Computed values

## Ta2AlC (space group P6_3/mmc), Cd on the Ta site
r2SCAN results
remark: not checked against measurements
defect formation energy of dissolved Cd, chemical potentials fixed by bulk Cd and bulk Ta: 3.36 eV

## anatase TiO2(001) surface hydroxylated with 4.7 singly coordinated (terminal) OH per nm², reaction (O)2Ti(OiPr)2* + H2O → (O)2Ti(OH)(OiPr)* + iPrOH (co-reactant's ligand exchange; following O-H* + Ti(OiPr)4 → O-Ti(OiPr)3* + iPrOH and then O-H* + O-Ti(OiPr)3* → (O)2Ti(OiPr)2* + iPrOH; the grafted Ti is bonded to two O of the surface), 1.28 nm² surface cell
rev-vdW-DF2//r2SCAN+rVV10 results
remark: r2SCAN+rVV10 missed its lab check on barriers
activation barrier relative to the adsorbed state: 0.42 eV
transition-state energy relative to the separated reactants: -0.16 eV
reverse barrier from the adsorbed products: 0.17 eV
ΔE‡_overall, largest rise from any state to a subsequent one, desorption step included: 0.90 eV

## H_i near the Al2O3/InAs(001) interface with In termination, 0.1 Å into the amorphous Al2O3 from interface 2, the lower cation-terminated (001) face of InAs against Al2O3, bonded to 1 O at charge +1, bonded to 1 O at charge -1
HISS results
remark: one site in one model; one charge is only metastable; includes a wider rearrangement of the stack; the H stays a proton, with its electrons on the stack's own atoms; an unsure charge correction; the same calculation in HSE06 missed its lab check
+1/-1 CTL relative to the InAs VBM: 0.93 eV

## CH4/Ir(100)
r2SCAN+rVV10//rev-vdW-DF2 results
remark: the same calculation in rev-vdW-DF2 missed its lab check
chemisorption or physisorption energy (negative if bound): -0.20 eV

## 4H-SiC, defect pair of B on the Si site and Be on the Si site, 4H polytype, charge 0, spin 1/2, on the hexagonal site of Si and the hexagonal site of Si, about C1 symmetry, nucleus: C with 1 Be at 1.81 Å and 3 Si at 1.86 Å, 3.07 Å from the atom with the most spin
r2SCAN on HSE06 geometries results
remark: the cell is far too small for this state
Voronoi atomic spin population ρ: 0.047 electrons

## the reaction Ru(Me-amd)2(CO)2* → Ru(Me-amd)(CO)2* + Me-amd* on Al/Ru-terminated RuAl(110), Me-amd: N,N'-dimethylacetamidinate
harmonic transition-state theory on optB88-vdW//rev-vdW-DF2 results
remark: the same calculation in rev-vdW-DF2 missed its lab check on barriers
log10 of the rate constant of the forward reaction in s⁻¹ at 200 °C: 8.2
log10 of the rate constant of the forward reaction in s⁻¹ at 300 °C: 9.1
log10 of the rate constant of the forward reaction in s⁻¹ at 400 °C: 9.8
log10 of the reverse rate constant in s⁻¹ at 300 °C, per site at unit coverages: 0.3
log10 of the reactive uptake coefficient per gas-surface collision at T = 300 °C: 0.0

## α-Al2O3 (space group R-3c), Ca on Al's site next to F on O's site, charge +2, spin 1, about C1 symmetry, nucleus: Ca with 1 F at 2.10 Å and 5 O at 2.14 to 2.28 Å, part of the defect, 4.06 Å from the atom with the most spin
r2SCAN on HSE06 geometries results
remark: the sign means little, as η is near 1
CQ(⁴³Ca): 1.89 MHz

## transition state of the gas-phase reaction Mo(MeCp)(CO)(NO) + C6H5OH → MoH(OC6H5)(MeCp)(CO)(NO), singlet path; second reactant: a molecular model of a phenolic hydroxyl; surface modeled: an oxidised carbon mask, or a resist
ωB97X-D3(BJ) results
breaking hydrogen–oxygen bond distance: 1.36 angstrom
H-O Mayer bond order (breaking bond): 0.28
length of the forming Mo–H bond: 1.76 angstrom
MBO(Mo···H) for the bond being formed: 0.42
length of the forming Mo–O bond: 2.14 angstrom
MBO(Mo···O) for the bond being formed: 0.44

## cubic In2O3, As on the O site, spin-polarized, total moment 0 μB at charge state +5 and 1 μB at charge state +4, not the lowest-energy structure but a metastable one at charge state +5
HSE06 results
remark: it has rearranged away from the named sites; one charge is never the lowest (negative U); an unsure charge correction
charge-state transition level (+5/+4) referenced to the VBM: 1.62 eV
charge-state transition level (+5/+4) under the CBM: 0.99 eV

## amorphous In-Ga oxide (In:Ga = 3:1), In atom (bonded to 6 O; 3.57 Å from the defect) at an O vacancy holding two H (charge 0; as two H on metals; the missing O was bonded to 3 In and 1 Ga; nearest metals In at 2.1 Å, Ga at 2.2 Å, In at 2.3 Å, In at 2.4 Å and In at 3.3 Å)
HSE06 on r2SCAN geometries results
remark: such values missed their lab check, which had only other elements; a learned potential made the glass
¹¹⁵In nuclear quadrupole coupling constant (C_Q): 148 MHz

## Nb-doped α-Ga2O3 (R-3c) with 3.12% of the Ga sites substituted (1.3×10²¹ cm⁻³), periodic array of neutral dopants, at the undoped r2SCAN lattice, site symmetry 3
r2SCAN results
remark: not checked against measurements
mean nearest-neighbour distance of niobium: 2.103 angstrom
minimum nearest-neighbour distance of Nb: 2.061 angstrom
longest Nb nearest-neighbor bond length: 2.146 angstrom
displacement Δr of Nb relative to the host lattice site: 0.01 angstrom
total magnetic moment per dopant: 1.93 μ_B
average first-shell distance around the replaced atom in the undoped lattice: 1.999 angstrom

## gaseous SbH3, name: antimony trihydride
G0W0@ωB97X-D3(BJ)//ωB97X-D3(BJ) results
binding energy of occupied level 1, counted from the highest, with levels of like energy grouped: 9.9 eV

## w-AlN, Co on the Al site, charge +1, spin 5/2, about C3v symmetry, nucleus: Co with 4 N at 1.90 Å, part of the defect and with the most spin
PBEsol on HSE06 geometries results
Voronoi atomic spin population ρ: 2.913 electrons

## initially unpassivated gold (111) surface with fluorine adsorbed to an areal density of 3.4 atoms/nm², removal of one surface atom as AuF3(g), 0.87 nm² surface cell
rev-vdW-DF2//r2SCAN+rVV10 results
remark: not checked against measurements; an upper bound
lowest removal energy found among the sites, with any ligands supplied by the surface: 3.68 eV

## hydroxylated monoclinic HfO2(001), with 7.6 bridging OH per nm², then modified (OH replaced by Cl: 0.9 per nm²), recoil ejection of Cl from the surface, Cl recoil perpendicular to and away from the surface, outermost site, 2 Cl–Hf surface bonds, cell area 1.06 nm², 0 K
r2SCAN results
mean length of its Cl–Hf bonds with the surface prior to the kick: 2.65 angstrom
Bader charge on the kicked Cl atom before the kick: -0.68 e
avg. Bader charge (bonded Hf neighbors, pre-kick): 2.58 e

## bare CoSi2(111), ending in a Si-Co-Si trilayer, ordered monolayer of the carboxylic acid C5H10O2 (R-COOH → RCOO* + ½ H2, R = butyl), 4.1 molecules/nm², 2 per cell
rev-vdW-DF2 results
N_gauche in the tails: 0 per cell
mean number of surface anchoring bonds: 2 per molecule
bond length ⟨r(O_mol–Si_surf)⟩: 1.83 angstrom
bond distance between the adsorbate O and the surface Co: 2.03 angstrom